Simulation summary

Q: What does r²SCAN on r²SCAN+rVV10 geometries give for a surface Ni atom (bonded to 5 Si, and to Ta of the adsorbate; level with the adsorbate-free surface's top heavy atom) beside intact adsorbed TaCl5 on bare, unpassivated NiSi(010) (space group No. 62, Pnma setting, b shortest) (adsorbate coverage of 0.89 per nm²) (remark: the thin slab distorts; the surface is metastable, as it has a lower form; at best metastable, as a reacted form is lower)?
A: The Bader charge of Ni (ground state) is -0.48 e and the Bader charge of Ni (with the core hole, counting its charge) is -0.14 e.